Q: What does r²SCAN give for a Cu atom occupying a Zn lattice site (Cu_Zn) (site 3 of 3) in ordered Mg0.25Zn0.75O in No. 9 (1-in-12 replacement)?
A: The energy of substitution is 2.61 eV.

Q: What does PBEsol+DMFT give for a neutral Hf vacancy in HfMnIr2 in Pmmm (32-atom cell)?
A: The maximum long-time d-shell magnetic moment in the paramagnetic phase is 3.743 μB and the largest instantaneous d-shell magnetic moment is 3.879 μB.